Simulation summary

| Formula | Symmetry | System | Functional | Remark | γ_surf [J m-2] |
|---|---|---|---|---|---|
| Pd2Au2Cu (110) surface | C2/m | slab thickness = 10.6 Å | DFT-PBEsol | - | 1.7 |
| KAsSeO6 (11-20) surface | P312 | slab thickness = 9.7 Å | DFT-r2SCAN | - | 0.6 |
| Fe4Rh5Zn (110) surface | P4/mmm | slab thickness = 8.4 Å | HISS | doubtful: it includes the strain energy of another functional's geometry | 2.1 |
| Ta5Ru (110) surface | P4/mmm | slab thickness = 6.8 Å | DFT-HSE06 | doubtful: it includes the strain energy of another functional's geometry | 2.9 |